DFT results

PtO2(010) (Pnnm)/HfSiO4(101) (I4_1/amd); r2SCAN+rVV10; work of separation 1.57 J/m²; shortest distance across 2.09 Å; interface dipole 2.85 eV
B-terminated aluminium diboride-structured VB2(0001)–Ga(010) interface; r2SCAN+rVV10; work of separation 2.43 J/m²; work of adhesion (at most twice the metal's surface energy) 2.43 J/m²; spacing 1.99 Å
NbN(10-11) (P-6m2)/PtSn2(111) (Fm-3m); r2SCAN+rVV10; work of separation 2.63 J/m²; shortest distance across 2.70 Å; contact potential -0.94 eV
TiAl(101) (P4/mmm)/CuAu3(111) (Pm-3m); r2SCAN+rVV10; work of separation 3.50 J/m²; shortest distance across 2.68 Å; contact potential -0.75 eV
Au(111) (Fm-3m)/HfS2(0001) (P-3m1); r2SCAN+rVV10 (remark: this method failed a lab check: work of separation); work of separation 0.51 J/m²
rock salt-structured ScN(001)–Pd(001) interface; r2SCAN+rVV10 (remark: this method failed its lab check); work of separation 1.97 J/m²; work of adhesion (at most twice the metal's surface energy) 1.97 J/m²; contact angle 93 degrees
rock salt-structured TiN(110)–Ag(001) interface; r2SCAN+rVV10; work of separation 1.93 J/m²; work of adhesion (at most twice the metal's surface energy) 1.93 J/m²; contact angle 61 degrees; spacing 2.35 Å
Mg2Al2Se5 bilayer; r2SCAN+rVV10 (remark: this method failed a lab check: work of separation); work of separation 0.24 J/m²